Simulation summary

compound; symmetry; system; theory; remark; result
(1 0 0)-oriented CoNiGeSi surface; P21; slab thickness = 13.5 Å; r2SCAN; -; DOS near E_F (about ±0.2 eV) 0.406 states/eV per atom
ZnSiSb2; R3m; -; PBE; -; "DOS near E_F (about ±0.2 eV) 0.225 states/eV per atom; ⟨v_F⟩ 4.489 10⁵ m/s"
(0 0 1)-oriented CrB-type SrSi surface; -; slab thickness = 8.1 Å; PBEsol; -; DOS near E_F (about ±0.2 eV) 0.640 states/eV per atom
α-Zr; P63/mmc; -; PBE; -; "DOS near E_F (about ±0.2 eV) 1.025 states/eV per atom; ⟨v_F⟩ 3.266 10⁵ m/s"
ScMnAu4; C2/m; -; PBE; -; "DOS near E_F (about ±0.2 eV) 0.425 states/eV per atom; spin polarization P close to the Fermi level 17.91 %; highest spin magnetic moment among all atomic sites 3.949 μB"
Y2AlSnGe2; -; (100) film, film thickness ~10 Å, plane indexed on the ordered lattice, Sc replacing the outermost Y atoms; PBE; doubtful; DOS near E_F (about ±0.2 eV) 0.527 states/eV per atom
(1 0 0)-oriented Ta2Se surface; P4/nmm; slab thickness = 6.7 Å; RPBE; -; DOS near E_F (about ±0.2 eV) 0.836 states/eV per atom
PdTa2S3Se3; Cm; sheet, 1-layer-thick film; PBE+D3(BJ); -; DOS near E_F (about ±0.2 eV) 0.144 states/eV per atom
NiCoS2; P-3m1; (10-10) surface, 8.7 Å film; PBEsol; -; DOS near E_F (about ±0.2 eV) 0.918 states/eV per atom
PdNb2S6; C2/m; -; LDA; -; DOS near E_F (about ±0.2 eV) 0.160 states/eV per atom
W2CoNi; Pmmm; (110) surface, 10.9 Å film; revPBE; -; DOS near E_F (about ±0.2 eV) 0.935 states/eV per atom
(1 1 1)-oriented L12 AuCu3 surface; Pm-3m; slab thickness = 4.3 Å; MS2; doubtful: the k-mesh, or the interpolation on it, may be too coarse; DOS near E_F (about ±0.2 eV) 0.312 states/eV per atom